Calculations on a nearest-neighbor N_i–Sb_Si pair in silicon (Si) (charge +1, spin 1/2, about Cs symmetry, nucleus: Si with 4 Si at 2.34 to 2.36 Å, 5.7 Å from the atom with the most spin, mean of 2 alike) with hybrid DFT (HSE06) (remark: sensitive to the k-mesh) yield a ∫(ρ↑ − ρ↓) dV over the atom's Voronoi cell of 0.012 electrons, a spin-up minus spin-down s occupation in the atom's PAW sphere of 0.001 electrons, a local p-channel spin population (PAW-sphere projection) of 0.003 electrons and an atomic d spin population ρd (PAW sphere) of 0.001 electrons.